{"formula": "Ca2ZnSi", "sg": "Amm2", "xc": "r2SCAN", "single-crystal elastic constant C44 [GPa]": 27.9, "single-crystal elastic constant C55 [GPa]": 28.7, "single-crystal elastic constant C66 [GPa]": 36.1}
{"formula": "CaO2", "sg": "C2/c", "xc": "r2SCAN", "single-crystal elastic constant C11 [GPa]": 197, "single-crystal elastic constant C12 [GPa]": 63.0, "single-crystal elastic constant C13 [GPa]": 56.6, "single-crystal elastic constant C22 [GPa]": 173, "single-crystal elastic constant C23 [GPa]": 70.8, "single-crystal elastic constant C33 [GPa]": 175}
{"formula": "Sn2Ni4La3", "sg": "C2/m, No. 12", "xc": "r2SCAN", "single-crystal elastic constant C44 [GPa]": 35.8, "single-crystal elastic constant C55 [GPa]": 30.9, "single-crystal elastic constant C66 [GPa]": 23.0, "single-crystal elastic constant C15 [GPa]": -13.3, "single-crystal elastic constant C25 [GPa]": -1.3, "single-crystal elastic constant C35 [GPa]": 11.7}
{"formula": "Ta4BS5", "sg": "C2/m, No. 12", "xc": "r2SCAN", "single-crystal elastic constant C46 [GPa]": -10.8}
{"formula": "Pt3CoTe8", "sg": "C2/m, No. 12", "xc": "r2SCAN+rVV10", "single-crystal elastic constant C46 [GPa]": -15.8}
{"formula": "C2H5CdN3O5S", "sg": "P-1", "xc": "r2SCAN+rVV10", "single-crystal elastic constant C24 [GPa]": 6.1, "single-crystal elastic constant C25 [GPa]": -1.9, "single-crystal elastic constant C26 [GPa]": 0.6, "single-crystal elastic constant C34 [GPa]": 1.0, "single-crystal elastic constant C35 [GPa]": -5.0, "single-crystal elastic constant C36 [GPa]": -8.1}
{"formula": "RuSc5", "sg": "C2/m, No. 12", "xc": "r2SCAN", "single-crystal elastic constant C46 [GPa]": -4.5}
{"formula": "ZrMoO4", "sg": "C2/m", "xc": "r2SCAN+U", "single-crystal elastic constant C11 [GPa]": 420, "single-crystal elastic constant C12 [GPa]": 24.6, "single-crystal elastic constant C13 [GPa]": 155, "single-crystal elastic constant C22 [GPa]": 450, "single-crystal elastic constant C23 [GPa]": 169, "single-crystal elastic constant C33 [GPa]": 480}
{"formula": "Np3Th5S8", "sg": "R-3m, No. 166", "xc": "r2SCAN", "single-crystal elastic constant C11 [GPa]": 163, "single-crystal elastic constant C12 [GPa]": 63.5, "single-crystal elastic constant C13 [GPa]": 101, "single-crystal elastic constant C33 [GPa]": 127, "single-crystal elastic constant C44 [GPa]": 86.8, "single-crystal elastic constant C14 [GPa]": -51.2}
{"formula": "SnCaB2S6", "sg": "R-3, No. 148", "xc": "r2SCAN", "single-crystal elastic constant C15 [GPa]": -6.3}
{"formula": "K3B6O10Br", "sg": "R3m, No. 160", "xc": "r2SCAN", "single-crystal elastic constant C11 [GPa]": 133, "single-crystal elastic constant C12 [GPa]": 27.7, "single-crystal elastic constant C13 [GPa]": 41.1, "single-crystal elastic constant C33 [GPa]": 62.5, "single-crystal elastic constant C44 [GPa]": 43.1, "single-crystal elastic constant C14 [GPa]": 19.5}
{"formula": "Zr8C3ON4", "sg": "R-3m, No. 166", "xc": "r2SCAN", "single-crystal elastic constant C11 [GPa]": 452, "single-crystal elastic constant C12 [GPa]": 128, "single-crystal elastic constant C13 [GPa]": 147, "single-crystal elastic constant C33 [GPa]": 440, "single-crystal elastic constant C44 [GPa]": 179, "single-crystal elastic constant C14 [GPa]": -22.3}
{"formula": "GaNi5Ti6", "sg": "P-1, No. 2", "xc": "r2SCAN", "single-crystal elastic constant C45 [GPa]": -5.5, "single-crystal elastic constant C46 [GPa]": 8.5, "single-crystal elastic constant C56 [GPa]": -0.2}
{"formula": "CdPrCsTe3", "sg": "Cmcm, No. 63", "xc": "r2SCAN+rVV10", "single-crystal elastic constant C11 [GPa]": 47.6, "single-crystal elastic constant C12 [GPa]": 12.9, "single-crystal elastic constant C13 [GPa]": 9.4, "single-crystal elastic constant C22 [GPa]": 24.1, "single-crystal elastic constant C23 [GPa]": 9.1, "single-crystal elastic constant C33 [GPa]": 59.1}
{"formula": "NiCaSb", "sg": "Pnma, No. 62", "xc": "r2SCAN", "single-crystal elastic constant C11 [GPa]": 121, "single-crystal elastic constant C12 [GPa]": 38.1, "single-crystal elastic constant C13 [GPa]": 49.6, "single-crystal elastic constant C22 [GPa]": 154, "single-crystal elastic constant C23 [GPa]": 60.2, "single-crystal elastic constant C33 [GPa]": 125}
{"formula": "MoPd5", "sg": "Cmmm", "xc": "r2SCAN", "single-crystal elastic constant C11 [GPa]": 277, "single-crystal elastic constant C12 [GPa]": 162, "single-crystal elastic constant C13 [GPa]": 160, "single-crystal elastic constant C22 [GPa]": 272, "single-crystal elastic constant C23 [GPa]": 157, "single-crystal elastic constant C33 [GPa]": 281}
{"formula": "AgMgCa3", "sg": "P2_1/m, No. 11", "xc": "r2SCAN", "single-crystal elastic constant C46 [GPa]": 1.6}
{"formula": "V7BaO9", "sg": "P4/mmm, No. 123", "xc": "r2SCAN+U", "single-crystal elastic constant C11 [GPa]": 380, "single-crystal elastic constant C12 [GPa]": 58.4, "single-crystal elastic constant C13 [GPa]": 81.2, "single-crystal elastic constant C33 [GPa]": 295, "single-crystal elastic constant C44 [GPa]": 91.0, "single-crystal elastic constant C66 [GPa]": 98.1}
{"formula": "V6O7F5", "sg": "P1, No. 1", "xc": "r2SCAN+U", "single-crystal elastic constant C11 [GPa]": 212, "single-crystal elastic constant C12 [GPa]": 143, "single-crystal elastic constant C13 [GPa]": 133, "single-crystal elastic constant C22 [GPa]": 264, "single-crystal elastic constant C23 [GPa]": 124, "single-crystal elastic constant C33 [GPa]": 309}
{"formula": "ZrCl3 (zirconium trichloride)", "sg": "C2/m, No. 12", "xc": "r2SCAN+rVV10", "single-crystal elastic constant C11 [GPa]": 53.9, "single-crystal elastic constant C12 [GPa]": 26.2, "single-crystal elastic constant C13 [GPa]": 2.0, "single-crystal elastic constant C22 [GPa]": 66.9, "single-crystal elastic constant C23 [GPa]": 6.5, "single-crystal elastic constant C33 [GPa]": 25.2}
{"formula": "La2GeMoO8", "sg": "I-4, No. 82", "xc": "r2SCAN", "single-crystal elastic constant C11 [GPa]": 197, "single-crystal elastic constant C12 [GPa]": 124, "single-crystal elastic constant C13 [GPa]": 91.2, "single-crystal elastic constant C33 [GPa]": 186, "single-crystal elastic constant C44 [GPa]": 34.0, "single-crystal elastic constant C66 [GPa]": 47.1}
{"formula": "BaCu4VO17P4", "sg": "P42_12, No. 90", "xc": "r2SCAN+U", "single-crystal elastic constant C11 [GPa]": 179, "single-crystal elastic constant C12 [GPa]": 27.8, "single-crystal elastic constant C13 [GPa]": 48.4, "single-crystal elastic constant C33 [GPa]": 102, "single-crystal elastic constant C44 [GPa]": 24.1, "single-crystal elastic constant C66 [GPa]": 52.2}
{"formula": "RhSiTe", "sg": "P2_1/c, No. 14", "xc": "r2SCAN", "single-crystal elastic constant C11 [GPa]": 225, "single-crystal elastic constant C12 [GPa]": 71.4, "single-crystal elastic constant C13 [GPa]": 68.9, "single-crystal elastic constant C22 [GPa]": 286, "single-crystal elastic constant C23 [GPa]": 65.6, "single-crystal elastic constant C33 [GPa]": 226}
{"formula": "LaMn2GeP", "sg": "I4mm", "xc": "r2SCAN", "single-crystal elastic constant C11 [GPa]": 167, "single-crystal elastic constant C12 [GPa]": 37.8, "single-crystal elastic constant C13 [GPa]": 45.4, "single-crystal elastic constant C33 [GPa]": 94.1, "single-crystal elastic constant C44 [GPa]": 59.4, "single-crystal elastic constant C66 [GPa]": 65.6}
{"formula": "MnAsSe4", "sg": "C2/m, No. 12", "xc": "r2SCAN+rVV10", "single-crystal elastic constant C44 [GPa]": 47.0, "single-crystal elastic constant C55 [GPa]": 13.4, "single-crystal elastic constant C66 [GPa]": 7.7, "single-crystal elastic constant C15 [GPa]": -1.2, "single-crystal elastic constant C25 [GPa]": -0.4, "single-crystal elastic constant C35 [GPa]": -15.2}
{"formula": "Ca4MgSi2N6", "sg": "Fddd", "xc": "r2SCAN", "single-crystal elastic constant C44 [GPa]": 57.7, "single-crystal elastic constant C55 [GPa]": 33.0, "single-crystal elastic constant C66 [GPa]": 33.8}
{"formula": "ZrFe6Al6", "sg": "Immm", "xc": "r2SCAN", "single-crystal elastic constant C11 [GPa]": 298, "single-crystal elastic constant C12 [GPa]": 23.5, "single-crystal elastic constant C13 [GPa]": 64.2, "single-crystal elastic constant C22 [GPa]": 321, "single-crystal elastic constant C23 [GPa]": 17.7, "single-crystal elastic constant C33 [GPa]": 308}
{"formula": "CaMn3P4O14", "sg": "P2_1/c, No. 14", "xc": "r2SCAN+U", "single-crystal elastic constant C46 [GPa]": -5.5}
{"formula": "arsenopyrite-type RuAsS", "xc": "r2SCAN", "single-crystal elastic constant C11 [GPa]": 325, "single-crystal elastic constant C12 [GPa]": 75.7, "single-crystal elastic constant C13 [GPa]": 81.5, "single-crystal elastic constant C22 [GPa]": 386, "single-crystal elastic constant C23 [GPa]": 66.3, "single-crystal elastic constant C33 [GPa]": 335}
{"formula": "TmFe2O4", "sg": "C2/m", "xc": "r2SCAN+U", "single-crystal elastic constant C11 [GPa]": 253, "single-crystal elastic constant C12 [GPa]": 134, "single-crystal elastic constant C13 [GPa]": 134, "single-crystal elastic constant C22 [GPa]": 257, "single-crystal elastic constant C23 [GPa]": 125, "single-crystal elastic constant C33 [GPa]": 217}
{"formula": "Ag3RuF7", "sg": "Cm", "xc": "r2SCAN", "single-crystal elastic constant C11 [GPa]": 71.6, "single-crystal elastic constant C12 [GPa]": 42.8, "single-crystal elastic constant C13 [GPa]": 40.7, "single-crystal elastic constant C22 [GPa]": 57.2, "single-crystal elastic constant C23 [GPa]": 39.4, "single-crystal elastic constant C33 [GPa]": 90.6}
{"formula": "antiperovskite Mg3AsN", "xc": "r2SCAN", "single-crystal elastic constant C11 [GPa]": 192, "single-crystal elastic constant C12 [GPa]": 47.0, "single-crystal elastic constant C44 [GPa]": 86.2}